First-principles data

Formula & Symmetry & Case & Functional & Remark & Result \\
\hline
Co7Ni2Cu & P3m1 & Ru substituting for Co (site 4 of 7), 4.76% Ru & r2SCAN meta-GGA & - & a 2.484 Å; lattice constant c 20.35 Å; mean distance between the dopant and its 12 nearest neighbours 2.503 Å; relative change in volume per atom 1.398 % \\
LaAu$_2$ZnAl$_2$ & P$\bar{3}$m1, #164 & (11$\bar{2}$0) facet, 8.8 Å slab & r2SCAN+SOC & doubtful: it includes the strain energy of another functional's geometry & E$_{surf}$ 1.11 J m-2 \\
BaYB$_{12}$ & P4/mmm, #123 & - & AM05 & - & N(E) within ~0.4 eV of E$_F$ 0.070 states/eV per atom \\
CdZn$_5$O$_6$ & Cm, #8 & neutral zinc vacancy defect (site 2 of 5), supercell of 24 atoms & TASK & - & net spin magnetic moment per cell 1.994 μB; maximum spin magnetic moment on a single atom 0.351 μB \\